Computed values

PET-OMat-S (machine-learned potential) gives a neutral Ca vacancy in SrCaCu2P2 [P-3m1] (24-atom cell, from the pure elements) a ΔEf of 3.53 eV.
PET-OMat-S (machine-learned potential) gives the Crᵢ⁰ defect in As₂Cr₂Sr [I4/mmm] (25-atom cell, μi = μi(pure element)) (remark: not the ground state) a ΔEf of 2.40 eV.
GGA-PBEsol predicts that the Y_{Ag}⁰ defect in AgY [Pm3̄m] (Ag-rich case, periodic cell with 32 atoms) has a ΔEf of 2.54 eV.
HSE gives the V_{Ir}⁰ defect in CaIrRuSi₂ [I4̄m2] (25-atom cell, μi = μi(pure element)) (remark: doubtful: it includes the strain energy of another functional's geometry) a ΔEf of 3.81 eV.
r²SCAN gives the V_{As}⁰ defect in AsBa₂ [Fm3̄m] (As-rich case, periodic cell with 24 atoms) a ΔEf of 4.05 eV.
MACE-MPA-0 (machine-learned potential) predicts that a neutral vanadium-on-Se antisite (site 2 of 3) in Mo₃S₅Se₃V [Pm] (24-atom cell, μi = μi(pure element)) (remark: doubtful: it includes the strain energy of another functional's geometry) has a ΔEf of 2.82 eV.
r²SCAN predicts that the Pd_{Au}⁰ defect in AuMg₄Pd₃ [R3̄m] (32-atom cell, μi = μi(pure element)) has a ΔEf of -0.23 eV.
GGA-PBEsol gives a neutral Ir-on-Zr antisite (14-fold site) in ZrIr [P21/m] (32-atom cell, Ir-rich) a ΔEf of 0.66 eV.
OFR2 gives the V_{Sb}⁰ defect (6-fold site) in BaPd₆Sb₄ [P6̄m2] (33-atom cell, μi = μi(pure element)) (remark: doubtful: it includes the strain energy of another functional's geometry) a ΔEf of 1.57 eV.
AM05 gives the Siᵢ⁰ defect in Sc₃Si₅ [P31m] (Sc-rich case, periodic cell with 24 atoms) (remark: doubtful: it includes the strain energy of another functional's geometry) a ΔEf of 2.53 eV.
r²SCAN predicts that the In_{Na}⁰ defect (5-fold site) in In₂Na₂S₆Si [Cc] (44-atom cell, μi = μi(pure element)) has a ΔEf of 2.26 eV.
MS-B86bl predicts that the Nᵢ⁰ defect in AuMg₆Pt₅ [P2/m] (24-atom cell, μi = μi(pure element)) (remark: doubtful: it includes the strain energy of another functional's geometry) has a ΔEf of 2.10 eV.
BEEF-vdW predicts that the Zn_{La}⁰ defect (site 1 of 2) in La₃O₆Zn [Cmc2₁] (40-atom cell, μi = μi(pure element)) (remark: doubtful: it includes the strain energy of another functional's geometry) has a ΔEf of 8.45 eV.
GGA-PBEsol predicts that the Moᵢ⁰ defect in BaMoO₃ [P6₃/mmc] (40-atom cell, μi = μi(pure element)) has a ΔEf of 5.54 eV.
GGA-PBEsol predicts that the V_{La}⁰ defect (11-fold site) in AgGa₂La₂ [C2/m] (30-atom cell, μi = μi(pure element)) has a ΔEf of 2.94 eV.
SG4 predicts that the V_{Pd}⁰ defect (next to 5 Pd, 8 Sc and 1 Zn) in Pd₃Sc₄Zn [P4/mmm] (32-atom cell, μi = μi(pure element)) has a ΔEf of 2.43 eV.
HSE predicts that the V_{C}⁰ defect (next to 6 Ta) in ordered Ta₁.₅Nb₁.₅WC₂ [P3m1] (48-atom cell, μi = μi(pure element)) (remark: doubtful: it includes the strain energy of another functional's geometry) has a ΔEf of 3.33 eV.
r²SCAN gives the V_{Au}⁰ defect in AgAu₂Pd₅ [Pbam] (32-atom cell, μi = μi(pure element)) a ΔEf of 1.68 eV.
GGA-PBEsol gives the Nᵢ⁰ defect in Cr₃N₆NbTi₂ [P3m1] (48-atom cell, μi = μi(pure element)) a ΔEf of 4.76 eV.
GGA-PBEsol predicts that the Ru_{Pt}⁰ defect in AgAlPtRu [F4̄3m] (32-atom cell, μi = μi(pure element)) has a ΔEf of 1.43 eV.
r²SCAN predicts that the V_{O}⁰ defect in BaCuO₂ [P3₁21] (36-atom cell, μi = μi(pure element)) has a ΔEf of 2.07 eV.
MACE-MPA-0 (machine-learned potential) predicts that the V_{Ni}⁰ defect (next to 4 Fe and 8 Ni) in FeGeNi₆ [P4/mmm] (32-atom cell, μi = μi(pure element)) has a ΔEf of 1.86 eV.
r²SCAN predicts that the V_{Si}⁰ defect (next to 2 Ge, 3 Si and 5 W) in ordered W₀.₇₅Mo₀.₂₅Ge₀.₅Si₁.₅ [Pm] (24-atom cell, μi = μi(pure element)) has a ΔEf of 2.45 eV.
r²SCAN+SOC gives the Hᵢ⁰ defect in Al₅LaRh [P4/mmm] (28-atom cell, μi = μi(pure element)) (remark: doubtful: it includes the strain energy of another functional's geometry) a ΔEf of 0.08 eV.